SrRuIr2Ga4 in R-3m, No. 166, Ca_Sr defect, 1/4 substitution by r2SCAN+SOC (remark: doubtful: it includes the strain energy of another functional's geometry) → substitution energy 0.01 eV
Ga2Al2As3Sb in Cmm2, No. 35, S_As defect (site 1 of 2), 1/12 substitution by GGA-PBEsol → substitution energy 0.04 eV
La2W3O12 in C2/c, No. 15, Cu_W defect (4-fold site), 1/6 substitution by GGA-PBEsol → substitution energy 11.62 eV
Mg2Hg4Se3Te3 in P1, No. 1, Al_Hg defect (site 3 of 4), 1/12 substitution by HSE06 hybrid DFT (remark: doubtful: it includes the strain energy of another functional's geometry) → substitution energy -0.35 eV
Rb2LiVS4 in Fddd, No. 70, Sn_V defect, 1/4 substitution by r2SCAN meta-GGA → substitution energy 3.42 eV
MgAg2InF7 in Imma, No. 74, Hg_In defect, 1/4 substitution by HSE06 hybrid DFT (remark: doubtful: it includes the strain energy of another functional's geometry) → substitution energy 5.66 eV
Sc4AlN5 in I4/m, Cd substituting for Sc, 1 in 12 by GGA-PBEsol → substitution energy 6.38 eV
Sr2Zn2As3 in C2/m, Ga substituting for Zn (site 1 of 2), 1 in 12 by PET-MAD-S 1.6+D3(BJ) (machine-learned potential) → substitution energy 0.19 eV
LaYCo4 in Pmmm, No. 47, Rh_Co defect (site 2 of 2), 1/16 substitution by GGA-PBEsol → substitution energy -0.67 eV
HfSnS2Se2 in C2/m, No. 12, Br_S defect (next to 3 Sn), 1/8 substitution by MACE-MPA-0+D3(BJ) (machine-learned potential) → substitution energy -0.44 eV
TaW2Mo in P4/mmm, No. 123, Sc_Ta defect, 1/8 substitution by HSE06 hybrid DFT → substitution energy 1.43 eV
InGa5S6 in P3m1, No. 156, Cd_In defect, 1/4 substitution by MACE-MPA-0+D3(BJ) (machine-learned potential) → substitution energy 0.71 eV
LaCuSe2 in P21/c, No. 14, Cl_Se defect (3-fold site), 1/16 substitution by PET-OMat-S (machine-learned potential) → substitution energy -0.45 eV
Zr2CuS4 in I41/amd, No. 141, Au_Cu defect, 1/4 substitution by optPBE-vdW → substitution energy 1.07 eV
Ti4Ru3Cu in Pmmm, No. 47, Sc_Ti defect (next to 4 Cu and 4 Ru), 1/16 substitution by HSE06 hybrid DFT → substitution energy 0.17 eV
Cu2AlBS4 in I-4, No. 82, Sn_Al defect, 1/4 substitution by r2SCAN meta-GGA → substitution energy 3.45 eV